Calculated properties

- Y4NiCu3 (Pm): DFT-r2SCAN 4d orbital population per Y atom (occupied states) 2.2, centroid of the occupied Y 4d PDOS (E$_F$ = 0) -1.85 eV, 3d orbital population per Ni atom (occupied states) 8.9, centroid of the occupied Ni 3d PDOS (E$_F$ = 0) -1.79 eV, 3d orbital population per Cu atom (occupied states) 9.7, centroid of the occupied Cu 3d PDOS (E$_F$ = 0) -3.39 eV
- Al$_2$ZnMo (I4/mmm, #139): DFT-r2SCAN 4d orbital population per Mo atom (occupied states) 5.8, centroid of the occupied Mo 4d PDOS (E$_F$ = 0) -2.19 eV, 3d orbital population per Zn atom (occupied states) 9.9, centroid of the occupied Zn 3d PDOS (E$_F$ = 0) -7.64 eV, 3p orbital population per Al atom (occupied states) 2.4, centroid of the occupied Al 3p PDOS (E$_F$ = 0) -3.95 eV
- ZnScY$_2$N (P4/mmm, #123): DFT-r2SCAN average interband dielectric loss factor ε″ over the 800–2500 nm band 16
- Ga$_2$In$_3$ (C2/c, #15): DFT-r2SCAN width of the hyperbolic frequency range 0.00 eV, average interband dielectric loss factor ε″ over the 800–2500 nm band 85
- Rh$_3$Sb (I4/mmm, #139): DFT-r2SCAN saturation magnetic polarisation J$_s$ 0.30 T, degree of spin polarisation at the Fermi energy 4 %
- CoCu$_2$Cl$_5$ (Cm, #8): DFT-HSE06 theoretical energy band gap 0.0 eV
- Pt$_3$Ir$_2$La$_8$ (C2/m, #12): DFT-r2SCAN C$_{11}$ 69.5 GPa, C$_{12}$ 29.7 GPa, C$_{13}$ 23.3 GPa, C$_{22}$ 65.3 GPa, C$_{23}$ 22.8 GPa, C$_{33}$ 37.2 GPa
- Al$_{15}$AuCu$_4$La$_5$ (I4mm, #107): DFT-r2SCAN width of the hyperbolic frequency range 0.00 eV, average interband dielectric loss factor ε″ over the 800–2500 nm band 38
- IrRh$_2$Ta (P4/mmm, #123): DFT-r2SCAN average volume of tantalum atoms by Bader partitioning 11.8 Å^3, average volume of rhodium atoms by Bader partitioning 14.7 Å^3, average volume of iridium atoms by Bader partitioning 17.0 Å^3
- Tl4Zr6CCl18 (C2/m): r2SCAN+rVV10 principal EFG component V$_{zz}$ at the Tl site -7.02 ×10²¹ V/m², η of the EFG at Tl 0.98, principal EFG component V$_{zz}$ at the C site 0.093 ×10²¹ V/m², η of the EFG at C 0.02
- BiRh$_3$Mg$_3$ (R-3m, #166): DFT-r2SCAN principal EFG component V$_{zz}$ at the Mg site 2.53 ×10²¹ V/m², η of the EFG at Mg 0.39, abs(C$_Q$) for Mg 12.2 MHz, position of the highest-frequency peak in the magnesium NQR spectrum 3.55 MHz, principal EFG component V$_{zz}$ at the Rh site -3.58 ×10²¹ V/m², η of the EFG at Rh 0.85
- C$_8$H$_{10}$Br$_2$N$_6$Zn (P-1, #2): r2SCAN+rVV10 average volume of zinc atoms by Bader partitioning 12.1 Å^3, average volume of carbon atoms by Bader partitioning 8.8 Å^3, average volume of nitrogen atoms by Bader partitioning 15.3 Å^3, average volume of hydrogen atoms by Bader partitioning 5.2 Å^3, average volume of bromine atoms by Bader partitioning 41.3 Å^3